r2SCAN run on orthorhombic Mn2B (Fddd) finished: nearest-neighbour spacing d(B–B) = 2.09 Å, dNN(Mn–B) = 2.17 Å
r2SCAN run on Zr₂MoO₄(PO₄)₂ (#60) finished: dNN(P–O) = 1.53 Å, dNN(Mo–O) = 1.76 Å, dNN(Zr–O) = 2.03 Å
r2SCAN run on La5FeZn2 (Pbam) finished: dNN(La–Fe) = 2.57 Å, dNN(La–Zn) = 3.15 Å
r2SCAN+U run on BeFeGe₂O₆ (#15) finished: dNN(Be–O) = 1.62 Å, dNN(Ge–O) = 1.72 Å, dNN(Fe–O) = 2.07 Å
r2SCAN run on Ag₇Au₂In₂ (#12) finished: nearest-neighbour spacing d(Ag–Ag) = 2.74 Å, dNN(Ag–Au) = 2.75 Å, dNN(Ag–In) = 2.84 Å
r2SCAN+rVV10 run on N₂O₄ (#14) finished: dNN(N–O) = 1.18 Å
r2SCAN+rVV10 run on CsPbHgBr₅ (#15) finished: dNN(Hg–Br) = 2.62 Å, dNN(Pb–Br) = 2.91 Å, dNN(Cs–Br) = 3.51 Å
r2SCAN+U+rVV10 run on TlCu₂TcCl₈ (#2) finished: dNN(Cu–Cl) = 2.22 Å, dNN(Tc–Cl) = 2.33 Å, dNN(Tl–Cl) = 3.12 Å
r2SCAN run on CaMg₂Ge (#129) finished: dNN(Mg–Ge) = 2.75 Å, dNN(Ca–Ge) = 3.18 Å
r2SCAN run on Sc8Ni2In (C2/m) finished: dNN(Sc–Ni) = 2.50 Å, dNN(Sc–In) = 3.13 Å
r2SCAN run on La₆YAl₂ (#12) finished: dNN(Y–Al) = 3.11 Å, dNN(La–Al) = 3.27 Å, nearest-neighbour spacing d(La–La) = 3.36 Å
r2SCAN run on NiRhZn6 (Fmmm) finished: nearest-neighbour spacing d(Zn–Zn) = 2.53 Å, dNN(Ni–Zn) = 2.60 Å, dNN(Rh–Zn) = 2.60 Å